Computed values

1. Ge8Si5C3 in Cm, neutral Ge_C defect (site 1 of 3), 48-atom cell: GGA-PBEsol mean density of states in a window of roughly ±0.4 eV centred on E_F 0.147 states/eV per atom
2. Mg3La3PdAu2 in P31m, neutral La_Mg defect, 54-atom cell: GGA-PBEsol mean density of states in a window of roughly ±0.4 eV centred on E_F 0.870 states/eV per atom
3. L12 PtCu3, Cd_Pt defect, 1 in 8: GGA-PBEsol (remark: doubtful) mean density of states in a window of roughly ±0.4 eV centred on E_F 0.360 states/eV per atom
4. Nb3Mo3Al2C4 in P3m1: HISS mean density of states in a window of roughly ±0.4 eV centred on E_F 0.418 states/eV per atom
5. TiSn3S5Se3 in P1, neutral V_S defect (site 2 of 5), 24-atom cell: HSE06+D3(BJ) mean density of states in a window of roughly ±0.4 eV centred on E_F 0.103 states/eV per atom
6. Mg5Si3 in I4/mcm, Zn substituting for Mg (5-fold site), 1 in 40: DFT-LDA (remark: doubtful: the cells may differ in a second way, such as a distortion that only some of them made, so their differences needn't come from the stated change) mean density of states in a window of roughly ±0.4 eV centred on E_F 0.337 states/eV per atom
7. CrIr2Rh in I-4m2, neutral Ir vacancy (site 1 of 2), 32-atom cell: HSE mean density of states in a window of roughly ±0.4 eV centred on E_F 0.632 states/eV per atom, spin polarization near the Fermi level 26.58 %, maximum site-projected spin moment 3.358 μ_B
8. W2Pt3Pd in Pmm2, neutral V_W defect (next to 4 Pd, 6 Pt and 2 W), 36-atom cell: r²SCAN mean density of states in a window of roughly ±0.4 eV centred on E_F 0.543 states/eV per atom
9. LaCo2BP in I4mm, neutral V_La defect, 25-atom cell: OFR2 mean density of states in a window of roughly ±0.4 eV centred on E_F 0.590 states/eV per atom
10. Ti3MoRh2 in P-3m1: r²SCAN mean density of states in a window of roughly ±0.4 eV centred on E_F 0.505 states/eV per atom
11. YbCu4Al8 in Immm, neutral Cu-on-Al antisite (10-fold site), 26-atom cell: r²SCAN (remark: doubtful) mean density of states in a window of roughly ±0.4 eV centred on E_F 0.677 states/eV per atom
12. Pt2Se3Te in P2_1/m: r²SCAN mean density of states in a window of roughly ±0.4 eV centred on E_F 0.293 states/eV per atom
13. SnGe3Pb3C3 in R3m: r²SCAN+rVV10 mean density of states in a window of roughly ±0.4 eV centred on E_F 0.366 states/eV per atom
14. BaSrAg2Zn2 in P-3m1, neutral V_Sr defect, 24-atom cell: r²SCAN+SOC mean density of states in a window of roughly ±0.4 eV centred on E_F 0.619 states/eV per atom
15. LaNi6Cu6 in C2/m: HSE mean density of states in a window of roughly ±0.4 eV centred on E_F 0.389 states/eV per atom
16. CaRh4P3 in P4/mmm, neutral V_P defect (8-fold site), 32-atom cell: HISS mean density of states in a window of roughly ±0.4 eV centred on E_F 0.243 states/eV per atom
17. In in I4/mmm, Nb_In defect, 1 in 32: r²SCAN+D3(BJ)-ATM mean density of states in a window of roughly ±0.4 eV centred on E_F 0.439 states/eV per atom
18. Ni4AlGe in Pmc21, neutral Ni vacancy (next to 3 Al, 2 Ge and 8 Ni), 24-atom cell: GGA-PBEsol mean density of states in a window of roughly ±0.4 eV centred on E_F 0.535 states/eV per atom
19. rock-salt ScS in Fm-3m: vdW-DF3-opt1 mean density of states in a window of roughly ±0.4 eV centred on E_F 0.546 states/eV per atom
20. Nb3Mo4 in R-3, W_Nb defect, 1 in 12: r²SCAN mean density of states in a window of roughly ±0.4 eV centred on E_F 0.561 states/eV per atom
21. FeAl6Si2 in P-62m, Ge_Si defect, 1 in 6: HSE mean density of states in a window of roughly ±0.4 eV centred on E_F 0.251 states/eV per atom
22. Ba3Ca in C2/m, La_Ca defect, 1 in 8: HSE mean density of states in a window of roughly ±0.4 eV centred on E_F 1.475 states/eV per atom
23. CoNi2AgAl4 in P4/mmm: DFT-LDA mean density of states in a window of roughly ±0.4 eV centred on E_F 0.502 states/eV per atom, maximum site-projected spin moment 0.000 μ_B
24. WRhPt14 in P4/mmm, neutral V_Pt defect (site 1 of 5), 32-atom cell: rMS-RPBEl mean density of states in a window of roughly ±0.4 eV centred on E_F 1.228 states/eV per atom
25. Mg5Ag5Zn2 in C2/m, neutral V_Ag defect (13-fold site), 36-atom cell: GGA-PBEsol mean density of states in a window of roughly ±0.4 eV centred on E_F 0.303 states/eV per atom
26. SrRuO3 in I4/mcm, Al substituting for Ru, 25% Al: r²SCAN+rVV10 mean density of states in a window of roughly ±0.4 eV centred on E_F 0.390 states/eV per atom, spin polarization near the Fermi level -6.89 %, M_tot per cell 4.241 μ_B, maximum site-projected spin moment 1.714 μ_B
27. TaNb4Mo5 in P4/mmm: GGA-PBEsol mean density of states in a window of roughly ±0.4 eV centred on E_F 0.701 states/eV per atom
28. TiAu9 in C2/m, neutral V_Au defect (site 2 of 5), 30-atom cell: r²SCAN mean density of states in a window of roughly ±0.4 eV centred on E_F 0.438 states/eV per atom
29. Nb3Ru4Cu in I4/mmm, neutral Cu-on-Nb antisite (14-fold site), 32-atom cell: GAM mean density of states in a window of roughly ±0.4 eV centred on E_F 0.516 states/eV per atom
30. Hf3MoC2Si2 in P3m1, neutral Mo_Hf defect (site 3 of 3), 32-atom cell: SOGGA mean density of states in a window of roughly ±0.4 eV centred on E_F 0.354 states/eV per atom
31. Y3Pd2 in P4/mbm: HSE mean density of states in a window of roughly ±0.4 eV centred on E_F 0.770 states/eV per atom
32. Cu3SbSe4 in I-42m: BEEF-vdW mean density of states in a window of roughly ±0.4 eV centred on E_F 0.461 states/eV per atom